{"compound": "compacted SiO2 glass", "system": "one triplet O2 molecule, diffusion bottleneck in a single cell, Si10O10 ring, centred 1.96 Å from the closest atom of the pristine glass, closest O···O contact 2.38 Å", "method": "rev-vdW-DF2 on r²SCAN+rVV10 geometries", "remark": "not checked against measurements; the glass is a bond-switching model; the search can miss sites where the gas takes an electron or reacts", "Ea for permeation (highest transition state on the easiest route through the glass vs. the free gas) [eV]": 1.16, "overall diffusion barrier along the optimal minimum-energy path (MEP) through the glass, referenced to the lowest-energy site [eV]": 1.37}
{"compound": "organosilicate glass (SiCOH) with two methyl groups to three Si (modelled as Si27C18O45H54)", "system": "one H2O molecule, at one cell's bottleneck, centred 1.61 Å from the nearest atom of the undisturbed glass, closest contact H to O 2.07 Å", "method": "r²SCAN+rVV10", "remark": "not checked against measurements; the glass is a bond-switching model; a lower path may be missing", "Ea for permeation (highest transition state on the easiest route through the glass vs. the free gas) [eV]": -0.15, "overall diffusion barrier along the optimal minimum-energy path (MEP) through the glass, referenced to the lowest-energy site [eV]": 0.32, "ZPE correction to the activation energy of permeation [eV]": 0.07}